Simulation summary

Task: estimate the PBEsol + defect scattering theory result for interstitial Al in Al3Nb (space group I4/mmm) (D022 structure) (remark: not checked against measurements; only the initial slope, as a whole at.% may add far less; may not be converged with the cell's size; a host atom left its site as it relaxed).
Answer: average residual resistivity per at.% over crystal directions, dilute limit 80.1 μΩ cm per at.%

Q: What does RPBE + defect scattering theory give for off-center N on Co's site in CoSi (space group P213) (remark: not checked against measurements; only the initial slope, as a whole at.% may add far less)?
A: The residual resistivity per atomic percent in the dilute limit is 859 μΩ cm per at.%.

Task: estimate the LAK + defect scattering theory result for Cl_i in AuAl (space group P21/m, No. 11) (lattice parameter β = 92 deg) (remark: not checked against measurements; a host atom left its site as it relaxed; may depend on the cell's size).
Answer: average residual resistivity per at.% over crystal directions, dilute limit 27.1 μΩ cm per at.%

Task: estimate the PBEsol + defect scattering theory result for off-center F on Ni's site in NiSi (space group Pnma) (remark: not checked against measurements).
Answer: average residual resistivity per at.% over crystal directions, dilute limit 17.2 μΩ cm per at.%

Q: What does LAK + defect scattering theory give for off-center Cl on Al's site in Al3Ir (space group P63/mmc) (the 4f Al site) (remark: not checked against measurements; the lattice has imaginary phonons in one or more functionals; a host atom left its site as it relaxed; may depend on the cell's size)?
A: The average residual resistivity per at.% over crystal directions, dilute limit is 76.8 μΩ cm per at.%.

Task: estimate the PBEsol + defect scattering theory result for off-center C on Si's site in OsSi (space group Pm-3m, No. 221) (remark: not checked against measurements; spin-orbit coupling would change it).
Answer: residual resistivity per atomic percent in the dilute limit 8.51 μΩ cm per at.%

Task: estimate the LAK + defect scattering theory result for Cu on Si's site in PtSi (space group Pnma) (remark: not checked against measurements; the crystal distorts easily, so it may depend on the cell).
Answer: average residual resistivity per at.% over crystal directions, dilute limit 9.36 μΩ cm per at.%

Task: estimate the r²SCAN + defect scattering theory result for Si on Ni's site in Ni2Si (space group Pnma) (the 4c Ni site whose nearest neighbor is Si at 2.32 Å) (remark: not checked against measurements).
Answer: average residual resistivity per at.% over crystal directions, dilute limit 22.2 μΩ cm per at.%, Δρ0,a/c in the dilute limit 21.4 μΩ cm per at.%, specific residual resistivity along the b axis (dilute limit) 19.4 μΩ cm per at.% and residual resistivity increase per at.% of defects along [001], dilute limit 25.8 μΩ cm per at.%

Task: estimate the RPBE + defect scattering theory result for Ni_i in CoSi2 (space group Fm-3m, No. 225) (remark: not checked against measurements).
Answer: residual resistivity per atomic percent in the dilute limit 6.41 μΩ cm per at.%

Q: What does PBEsol + defect scattering theory give for Si vacancy in RuSi (space group Pm-3m) (remark: not checked against measurements; may not be converged with the cell's size)?
A: The residual resistivity per atomic percent in the dilute limit is 8.36 μΩ cm per at.%.

Q: What does LAK + defect scattering theory give for off-center N on Rh's site in RhSi (space group P213, No. 198) (remark: not checked against measurements; only the initial slope, as a whole at.% may add far less; a host atom left its site as it relaxed)?
A: The residual resistivity per atomic percent in the dilute limit is 474 μΩ cm per at.%.

Q: What does RPBE + defect scattering theory give for Hf on Au's site in Au (space group Fm-3m)?
A: The residual resistivity per atomic percent in the dilute limit is 9.68 μΩ cm per at.%.